Computed values

compound & case & method & remark & result \\
\hline
nickel–copper neutral-atom pair in isolation & lowest electronic state found, unrestricted calculation & scalar-relativistic r2SCAN & spin-contaminated, so the true ground state's may differ & net number of unpaired spins at a separation of 1 Å 1 \\
magnesium–vanadium neutral-atom pair in isolation & putative electronic ground state & scalar-relativistic r2SCAN & - & energy difference ΔE between the second-lowest and lowest electronic configurations found at a separation of 1.8 Å 0.47 eV; energy difference ΔE between the second-lowest and lowest electronic configurations found at a separation of 2 Å 0.10 eV; energy difference ΔE between the second-lowest and lowest electronic configurations found at a separation of 2.2 Å 0.20 eV; energy difference ΔE between the second-lowest and lowest electronic configurations found at a separation of 2.4 Å 0.29 eV; energy difference ΔE between the second-lowest and lowest electronic configurations found at a separation of 2.6 Å 0.23 eV \\
Au on Zr's site in amorphous Zr61Ni39 & mean over sites & DFT-r2SCAN & a learned potential made the glass & Bader charge of Au -1.20 e; VB(Au) 23.6 Å³; m_Au 0.0 μB; NN distance around Au 2.63 Å \\
interstitial Na atom in low-density a-SiO2 & q = 0, mean over supercells & PBEsol on r2SCAN geometries & not checked against measurements; the glass is a bond-switching model; charge or spin leaves the guest in some cells & diffusion barrier for 10 Å of travel starting at the global-minimum site 0.31 eV \\